Crystal; Symmetry; System; Functional; Remark; Result
(110) half-Heusler LuPtSb surface; -; 13.7 Å thick film; HISS; -; calculated VBM–CBM gap 0.00 eV
Lu5ScIrO12; #1; -; r²SCAN+D3(BJ); -; formation energy per atom -3.27 eV/atom
Hg6S2Se3Te; P-4m2; -; DFT-r2SCAN; -; calculated energy gap between occupied and unoccupied states 0.000 eV
Ru3PtGeSi3; P4mm; (110) surface, 4.2 Å film; DFT-r2SCAN; doubtful; density of states N(E) averaged over approximately EF ± 0.2 eV 0.503 states/eV per atom
Zr6RuInSi; #174; -; DFT-r2SCAN; -; formation energy per atom -0.50 eV/atom
TiRuCoAl; F-43m; -; r²SCAN+rVV10; -; average volume per atom 12.9 Å³ per atom
Zr3V2Ge3; #193; neutral interstitial zirconium (Zr(i)), supercell size: 32 atoms, reference: pure elements; r²SCAN+D3(BJ)-ATM; -; E_f 3.67 eV
PdNiSn; -; (010) thin film, approximately 9 Å thick, indexed in the unit cell of the ordered structure; GAM; -; electron work function 4.35 eV